Simulation summary

* cyclo[C(CH2)CHCHCHCH] adsorbed on Rh(211): RPBE//rev-vdW-DF2 (remark: the same calculation in rev-vdW-DF2 missed its lab check) adsorption energy (negative values indicate binding) -2.05 eV, ΔE_form (ref. CH4(g) and H2(g)) 6.39 eV
* adsorbed W(CO)6 on fluorinated monoclinic-phase HfO2(001) with a bridging F density of 7.6 nm⁻², coverage 0.95 per nm², intact: rev-vdW-DF2//r2SCAN+rVV10 (remark: not checked against measurements; one of several forms of this termination; the surface is metastable, as it has a lower form) E_ads (negative for stable adsorption) -0.72 eV
* hexafluoroacetylacetone (enol) adsorbed on dried amorphous SiO2, with strained, exposed Si and 1.4 free OH per nm², coverage 0.69 per nm², intact: r2SCAN+rVV10 (remark: this method missed its lab check; one small patch, and a learned potential made the glass; the surface is metastable, as it has a lower form; at best metastable, as a reacted form is lower in r2SCAN+rVV10) E_ads (negative for stable adsorption) -0.93 eV
* H2O adsorbed on H-terminated Si(111), with one H on each top Si atom, coverage 0.87 per nm², intact: RPBE-D3//r2SCAN+rVV10 (remark: not checked against measurements) E_ads (negative for stable adsorption) -0.10 eV
* CH2CHCHCH2 adsorbed on Si-terminated t-MoSi2(112): optB88-vdW//rev-vdW-DF2 (remark: the same calculation in rev-vdW-DF2 missed its lab check) adsorption energy (negative values indicate binding) -2.27 eV, ΔE_form (ref. CH4(g) and H2(g)) 2.43 eV
* HfCp(NMe2)3 adsorbed on bare MgO(100), coverage 0.71 per nm², intact: RPBE-D3//r2SCAN+rVV10 (remark: not checked against measurements) E_ads (negative for stable adsorption) -1.34 eV
* AlFI2* on γ-TiAl(110) with Al termination: rev-vdW-DF2 (remark: this method missed its lab check; some starts fell apart, so it may be short-lived) adsorption energy (negative values indicate binding) -2.35 eV, formation energy taking Al(s), HF(g), HI(g) and H2(g) as the reference states -5.39 eV
* SiMe3Cl adsorbed on Ge(100)-(2×1), with one H on each dimer atom, coverage 0.78 per nm², intact: RPBE-D3//r2SCAN+rVV10 (remark: not checked against measurements) E_ads (negative for stable adsorption) -0.32 eV
* NH3 adsorbed on O-precovered Ru(10-15) with 8.9 O atoms per nm², 1.35 nm² cell: RPBE//rev-vdW-DF2 (remark: the same calculation in rev-vdW-DF2 missed its lab check on clean surfaces; the layer rearranges into a higher form than its reference, and a lower one may exist; the search may have missed a lower arrangement of the layer) adsorption energy (negative values indicate binding) -0.97 eV, change in E_ads with respect to the pristine surface (positive = less strongly bound) -0.12 eV
* SiH(NMe2)3 adsorbed on β-Si3N4(0001) with 6.0 OH and 6.0 NH per nm², coverage 0.67 per nm², intact: ωB97M-V//r2SCAN+rVV10 (remark: not checked against measurements; the surface is metastable, as it has a lower form) E_ads (negative for stable adsorption) -0.94 eV
* F* on Si-terminated tetragonal WSi2(112): RPBE//rev-vdW-DF2 (remark: the same calculation in rev-vdW-DF2 missed its lab check) adsorption energy (negative values indicate binding) -5.26 eV, ΔE_form (ref. HF(g) and H2(g)) -1.58 eV
* SiH3(NiPr2)(ads) on clean W(110), coverage 0.88 per nm², intact: vdW-DF2 (remark: the same calculation in r2SCAN+rVV10 missed its lab check; partly dissociated, with a bond stretched by over 18%; at best metastable, as a reacted form is lower in r2SCAN+rVV10) E_ads (negative for stable adsorption) -1.85 eV
* HCHO/Ir(111): RPBE//rev-vdW-DF2 (remark: the same calculation in rev-vdW-DF2 missed its lab check; some starts fell apart, so it may be short-lived) adsorption energy (negative values indicate binding) -0.27 eV, ΔE_form with CH4, H2O and H2 gases as the energy reference 2.10 eV
* BHI2/Mo(321): r2SCAN+rVV10//rev-vdW-DF2 (remark: the same calculation in rev-vdW-DF2 missed its lab check; some starts fell apart, so it may be short-lived) adsorption energy (negative values indicate binding) -1.57 eV, ΔE_form with HI, BH3 and H2 gases as the energy reference -2.83 eV
* N2 on an a-Al2O3 slab with a surface density of 7.2 F per nm², coverage 0.90 per nm², intact: RPBE-D3//r2SCAN+rVV10 (remark: not checked against measurements; one small patch, and a learned potential made the glass; the surface is metastable, as it has a lower form) E_ads (negative for stable adsorption) -0.29 eV
* adsorbed atomic Cl on the Si termination of C54-TiSi2(111) with Si preadsorbed at 13.2 atoms nm⁻², 1.36 nm² cell: RPBE//rev-vdW-DF2 (remark: the same calculation in rev-vdW-DF2 missed its lab check on clean surfaces; the surface itself rearranges; an adsorbed state may be short-lived; the search may have missed a lower arrangement of the layer) adsorption energy (negative values indicate binding) -2.99 eV, change in E_ads with respect to the pristine surface (positive = less strongly bound) -0.12 eV
* HN(CH3)2 adspecies on the Si termination of Mo3Si(110): RPBE//rev-vdW-DF2 (remark: the same calculation in rev-vdW-DF2 missed its lab check) adsorption energy (negative values indicate binding) -0.39 eV, ΔE_form with CH4, NH3 and H2 gases as the energy reference 1.81 eV
* ZnEt2 adsorbed on bare cubic TaN(100), distorted, coverage 0.65 per nm², intact: rev-vdW-DF2 (remark: the same calculation in r2SCAN+rVV10 missed its lab check; the thin slab distorts; the surface is metastable, as it has a lower form) E_ads (negative for stable adsorption) -1.05 eV
* AlMeCl2 adsorbed on bare NiSi(010), in the setting Pnma, whose b is the shortest axis, coverage 0.89 per nm², intact: r2SCAN+rVV10 (remark: not checked against measurements; the thin slab distorts; counts from the monomer, though the vapour can be largely dimers; the surface is metastable, as it has a lower form; at best metastable, as a reacted form is lower in r2SCAN+rVV10) E_ads (negative for stable adsorption) -2.12 eV
* NH3 adsorbate on an unpassivated Si0.5Ge0.5(100) substrate, p(2×2) buckled-dimer reconstruction, coverage 0.82 per nm², intact: HSE06-D3//r2SCAN+rVV10 (remark: the same calculation in r2SCAN+rVV10 missed its lab check; one random arrangement of the alloy) E_ads (negative for stable adsorption) -1.57 eV
* CH3C(O)CHCO adsorbed on Cu(111): r2SCAN+rVV10//rev-vdW-DF2 (remark: the same calculation in rev-vdW-DF2 missed its lab check) adsorption energy (negative values indicate binding) -1.40 eV, ΔE_form with CH4, H2O and H2 gases as the energy reference 5.69 eV
* (3-aminopropyl)triethoxysilane adsorbed on hydroxylated anatase TiO2(001), with 4.7 terminal OH per nm², coverage 0.78 per nm², intact: r2SCAN+rVV10 (remark: not checked against measurements; the real surface's reconstruction is left out) E_ads (negative for stable adsorption) -1.88 eV
* graphene-adsorbed CO (free-standing sheet, no substrate), coverage 0.77 per nm², intact: RPBE-D3//r2SCAN+rVV10 E_ads (negative for stable adsorption) -0.13 eV
* Ga(NMe2)3 adsorbed on hydroxylated β-Ga2O3(010), with 5.8 terminal OH and 5.8 bridging OH per nm², coverage 0.73 per nm², intact: RPBE-D3//r2SCAN+rVV10 (remark: not checked against measurements; counts from the monomer, though the vapour can be largely dimers; at best metastable, as a reacted form is lower in r2SCAN+rVV10) E_ads (negative for stable adsorption) -1.58 eV
* adsorbed CH3N(CH3)CH2C(CH3)O on Al-terminated θ-CuAl2(001): r2SCAN+rVV10//rev-vdW-DF2 (remark: the same calculation in rev-vdW-DF2 missed its lab check) adsorption energy (negative values indicate binding) -3.22 eV, formation energy relative to CH4(g), H2O(g), NH3(g) and H2(g) 2.89 eV
* Si3H8 adsorbate on Ni-terminated δ-Ni2Si(100) (lattice axes b < a < c): rev-vdW-DF2 (remark: this method missed its lab check; an adsorbate has partly split) adsorption energy (negative values indicate binding) -3.50 eV, ΔE_form (ref. SiH4(g) and H2(g)) -3.34 eV
* RuO4 adsorbed at the fluorinated (-111) face of monoclinic ZrO2, 18.0 F per square nanometre, coverage 0.75 per nm², intact: r2SCAN+rVV10 (remark: not checked against measurements; the surface is metastable, as it has a lower form) E_ads (negative for stable adsorption) -0.67 eV